Simulation summary

Q: What does PBEsol give for a (112̄0)-oriented surface of AlBN₂ (#160) (d_slab = 4.3 Å)?
A: The ionization potential (IP) is 4.82 eV.

Task: estimate the r²SCAN+rVV10 result for the (110) surface of Si2N2O (Cmc21) (9.4 Å film).
Answer: ionization potential (IP) 6.91 eV

Q: What does PBE give for a (110)-oriented surface of zinc blende silicon carbide (d_slab = 10.8 Å, hydrogen termination)?
A: The ionization potential (IP) is 5.09 eV.

Q: What does SCAN give for the (100) surface of B3NP2 (Imm2) (7.5 Å film)?
A: The ionization potential (IP) is 5.84 eV.

Q: What does PBE+U+D3(BJ) give for a (100)-oriented surface of AlIn₂Cu₃O₆ (#12) (d_slab = 7.0 Å)?
A: The ionization potential (IP) is 5.66 eV.

Task: estimate the r2SCAN result for a (112̄0)-oriented surface of SnPbSeTe (#160) (d_slab = 6.6 Å).
Answer: ionization potential (IP) 4.45 eV

Q: What does PBE give for a (001)-oriented surface of AlSc₂N₃ (#12) (d_slab = 5.9 Å)?
A: The ionization potential (IP) is 3.40 eV.

Task: estimate the PBEsol result for the (100) surface of In5As3Sb2 (I-4m2) (8.9 Å film).
Answer: ionization potential (IP) 4.63 eV